* Mg transport along the (11-21)/[1-100] symmetric tilt grain boundary in hexagonal close-packed Ru: r²SCAN (remark: this method missed its lab check) energy of the substitutional Mg above the most stable state of Mg there 0.00 eV, energy of the pair of substitutional Mg and a vacancy on Ru sites above the most stable state of Mg there 1.61 eV